Calculated properties

Calculations on a C atom (in CH3Cl2Si; bonded to 3 H and Si) of reacted SiMeCl3 (split into CH3Cl2Si (on O) and Cl (with no bond to the surface)) on amorphous Al₂O₃ surface with OH at an areal density of 7.2 nm⁻² (at a coverage of 0.90/nm²) with r2SCAN+rVV10 (remark: one small patch, and a learned potential made the glass; the surface is metastable, as it has a lower form; other products may be lower) yield a length of the C–H bond of 1.09 angstrom, a length of the C–Si bond of 1.84 angstrom and a vertical offset Δz from the highest non-H atom of the pre-adsorption surface of 1.0 angstrom.
With HSE06, we obtain for V_O defect in amorphous In-Ga-Zn oxide, In/Ga/Zn = 1/3/6 (average of 4 sites, O surrounded by 2 Ga + 1 Zn) (remark: a learned potential made the glass; not checked against measurements; the RPA puts such levels lower in energy; some of its traps are shallow in r2SCAN, and may ionise in a larger cell) a transition level (2+/0) below E_c of 0.26 eV, an energy of the conduction band minimum relative to the (+2/0) transition level, after any downhill hop at each charge of 0.17 eV and an E_C − ε(+2/0), both charge states at one site of 0.33 eV.
With HSE06-D3//r2SCAN+rVV10, we obtain for HCl on the fully Si–Cl terminated Si(111) surface (0.87 intact molecules per nm²) (remark: not checked against measurements) an adsorption energy (negative if bound) of -0.16 eV.
Calculations on Si₂Cl₆ adsorbed on the bare (0001) facet of Ru (0.99 intact molecules per nm²) with rev-vdW-DF2 (remark: the same calculation in r2SCAN+rVV10 missed its lab check; at best metastable, as a reacted form is lower in r2SCAN+rVV10) yield an adsorption energy (negative if bound) of -0.70 eV.
With LDA, we obtain for Sc-doped wurtzite AlN with Sc on 16.7% of cation sites ((0001) thin film under -1% biaxial strain, one quasirandom Al₄₀Sc₈N₄₈ supercell) (remark: not checked against measurements) a lattice constant a of 3.131 angstrom and a c-axis lattice constant of 4.999 angstrom.
Calculations on L12 TiIr3 (space group Pm-3m) (r2SCAN structure) with LAK yield a mean Fermi velocity v_F of 5.84 ×10⁵ m/s.
Calculations on a Si atom (in H2ISi; bonded to 2 H and I, and to O of the surface) of the adsorbed product of the step O-H* + SiH2I2 → O-SiH2I* + HI on amorphous SiO2 with 4.1 OH per nm² (coverage 0.69 per nm²) with HSE06 ΔSCF on r2SCAN+rVV10 geometries (remark: not checked against measurements; one small patch, and a learned potential made the glass; the surface is metastable, as it has a lower form; the product may have lower forms) yield a chemical shift of the silicon 2p3/2 binding energy relative to Si with 2 H and 2 I neighbours in SiH₂I₂ vapour of -0.05 eV.
With HSE06 on r2SCAN geometries, we obtain for an O atom (bonded to 1 Ga and 2 Zn; 3.03 Å from the defect) at an O vacancy holding one H (charge +1; as H on metal; the missing O was bonded to 4 Zn; nearest metals Zn at 1.7 Å, Zn at 2.1 Å, Zn at 2.8 Å, Zn at 3.2 Å and Zn at 3.6 Å) in amorphous Ga-Zn-O with Ga:Zn = 1:5 (remark: such values missed their lab check; a learned potential made the glass; includes a lasting rearrangement of the glass) an oxygen-17 quadrupolar coupling C_Q of 5.23 MHz.
Calculations on substitutional Sn at the Ti site 1.0 Å below the Si-terminated C54-TiSi₂(111) surface (c > b > a cell setting, Sn does not stay on the site when relaxed) with RPBE on rescaled rev-vdW-DF2 geometries (remark: the same calculation in rev-vdW-DF2 missed its lab check on pure metals; the clean surface is partly reconstructed) yield an impurity formation energy E_form for Sn in place of Ti, relative to the elemental solids α-Sn and Ti of 1.93 eV and a segregation energy relative to the equivalent site 4.7 Å below the surface (negative if this site is favored) of -2.64 eV.
Calculations on [Cu(C₃H₆NO₂)(H₂O)₄]⁺ in aqueous solution (octahedral, doublet, ligand bound by 1 amine N and 1 carboxyl O; ligand, in any protonation state: L-alaninate) with B3LYP-D4/C-PCM with no outer waters yield a length of the bond between Cu and the carboxyl O of the ligand of 1.966 angstrom, a bond distance between the copper centre and the ligand's amine N atom of 2.000 angstrom, a minimum Cu–O(H2O) bond distance of 2.046 angstrom and a longest Cu–OH2 bond length of 2.421 angstrom.
Calculations on a Ni atom occupying a Si lattice site in 4H-carborundum (4H polytype, charge 0, spin 1, on the hexagonal site of Si, about Cs symmetry, nucleus: Ni with 4 C at 1.95 to 1.97 Å, part of the defect and with the most spin) with PBEsol on HSE06 geometries (remark: transition-metal guests' couplings missed their lab check; much of the isotropic part may be the PAW potential's error; the orbital term is left out, and may be large) yield a ⁶¹Ni isotropic hyperfine coupling constant a_iso of 19.7 MHz.
With RPBE ΔSCF on r2SCAN+rVV10 geometries, we obtain for an N atom (bonded to 2 C and Si, and to Mo of the surface) of intact adsorbed SiMe3(NEt2) on bare Mo(110) (coverage 0.89 per nm²) (remark: not checked against measurements) a core-level N 1s binding-energy shift (relative to N bonded to 2 C and Si in gaseous SiMe3(NEt2), after adding the adsorbate-free surface's work function) of 0.43 eV.
Calculations on gaseous Sn(hmds)⁺ (singlet, cation of: (bis(trimethylsilyl)amido)tin) with ωB97X-D3(BJ) yield a net atomic charge of tin in the Hirshfeld scheme of 0.74 e and a Hirshfeld charge on the bis(trimethylsilyl)amido ligand of 0.26 e.
Calculations on the reaction GaCH3* → Ga* + CH3* (decomposition of an adsorbed fragment; the group's CH3 moves to a surface Ge atom that is two bonds from its site) bridging the two atoms of one dimer (Ge and Ge) on otherwise clean Si(001)-2×1, with its top layer of Ge (2.36 nm² cell) with HSE06-D3(BJ)//r2SCAN+rVV10 (remark: r2SCAN+rVV10 missed its lab check on barriers; the surface rearranged as it relaxed) yield an activation barrier from the start of the path of 1.02 eV and a backward reaction barrier of 1.70 eV.
Calculations on oxygen-deficient ferroelectric o-phase HfO₂ (Pca2_1), uncompensated, O-site vacancy fraction 3.12% (single-domain (001)-oriented film, -2% biaxial strain, Hf₃₂O₆₂ supercell, axis 1 along the long axis, axis 3 along the polarization referenced to fluorite) with LDA (remark: not checked against measurements) yield an e33 of -1.25 C m⁻², an e31 of -0.74 C m⁻², an e32 of -1.44 C m⁻², an e15 of 0.03 C m⁻² and an e24 of 0.87 C m⁻².
Calculations on a surface O atom (bonded to 2 Zr, and to Si of the adsorbate; 0.2 Å above the adsorbate-free surface's top heavy atom) beside reacted SiMe3(NHSiMe3) (split into C3H9Si (on O) and C3H10NSi (on Zr)) on bare monoclinic-phase ZrO₂ (1̄11) substrate (at a coverage of 0.75/nm²) with r2SCAN+rVV10 (remark: other products may be lower) yield a min. O-Zr bond distance of 2.18 angstrom, a largest bond length d(O–Zr) of 2.24 angstrom and a bond length between surface O and adsorbate Si of 1.66 angstrom.
Calculations on one extra H2O molecule (intact or dissociated into two OH groups) in low-density a-InGaZnO₄ (5.53 g/cm³) (at a site beside a void where it rests at charge 0 as two hydroxyls, with O bonded to Zn at 1.96 Å, In at 2.22 Å, and O bonded to In at 2.23 Å, In at 2.23 Å, In at 2.57 Å, Fermi level at the conduction band minimum, against water vapour) with DD-PBE0 (remark: a learned potential made the glass; not checked against measurements, and a related check on crystals missed; without dispersion; one site in one model; includes a lasting rearrangement of the glass) yield a ΔE_f (charge 0) of -1.28 eV.
Calculations on tetrakis(dimethylamido)hafnium adsorbed on a-Ta₂O₅ slab with 4.7 surface OH per nm² (simulation cell cross-section 1.27 nm²) with rev-vdW-DF2//r2SCAN+rVV10 (remark: not checked against measurements; one patch of a glass that a learned potential made; the slab has a lower form) yield a molecular E_ads, negative for exothermic adsorption of -1.83 eV.
With ωB97M-V//ωB97X-D3(BJ), we obtain for the reaction HfF₂Cl(g) + e⁻ → HfF₂(g) + Cl⁻(g) (remark: not checked against measurements; the spin-orbit correction may lower a closed shell slightly too much) an E_th (thermochemical, 0 K) of 1.41 eV.
With rev-vdW-DF2, we obtain for outward migration of atomic hydrogen at the aluminum-terminated (110) surface of Al₃Ta (H_sub → H_ads at 1.4 atoms nm⁻², minimum-energy sites, subsurface site taken within the first 2.15 Å) (remark: not checked against measurements) an overall energy barrier without zero-point correction of 0.25 eV, a zero-point vibrational energy (ZPVE) correction to the barrier height of 0 eV and a prefactor of the rate constant at 300 °C of 8.6e+12 s⁻¹.
Calculations on Cd on B's site at the coherent twin boundary on (111) in BP (space group F-43m) (a rotation twin, charge -1, relative to its site in the bulk on the polar fault's lower-energy side) with HSE06 on r2SCAN geometries (VASP) (remark: not checked against measurements; uncertain by about 0.005 eV from the potential step across the fault) yield a relative energy of the site in a hexagonally stacked layer 1.0 Å from the fault centre towards the anion-terminated face of -0.186 eV and a site energy at 1.6 Å from the fault center toward the cation face (cubic stacking) of -0.176 eV.
With harmonic transition-state theory on rev-vdW-DF2, we obtain for the reaction CH3CH(CH2)OH* → CH3CH(CH)OH* + H* on Rh(111) (remark: this method missed its lab check on barriers) a log10 k_fwd (s⁻¹) at 200 °C of 10.2, a log10 k_fwd (s⁻¹) at 300 °C of 10.6, a log10 k_fwd (s⁻¹) at 400 °C of 11.0 and a 300 °C reverse rate constant per site at unit coverages, log10(k/s⁻¹) of 7.9.
With PBEsol ΔSCF on HSE06 geometries, we obtain for an O atom (bonded to 3 Hf at 1.95 to 2.25 Å; 4.6 Å into the amorphous HfO2 from the interface) in a stack of amorphous HfO2 on amorphous SiO2 (model 2) (remark: atoms' shifts narrowly missed their lab check; one small model of the interface) an O 1s core-level shift with respect to the mean binding energy in the a-HfO₂ interior of -0.27 eV, an O 1s XPS shift (initial-state part, referenced to the average peak position inside the amorphous HfO₂ film) of -0.25 eV and a ΔBE(O 1s) from final-state screening (vs. a-HfO₂ interior average) of -0.02 eV.
With HSE06 on r2SCAN+rVV10 geometries, we obtain for t-Hf₀.₅Zr₀.₅O₂ (space group P42/nmc) with 3.12% Ge on cation sites and 3.12% uncompensated V_O per O site (cell and ions relaxed to zero stress, single Zr₁₆Hf₁₅GeO₆₂ SQS cell) (remark: not checked against measurements) a computed bandgap (counting any defect levels) of 2.30 eV.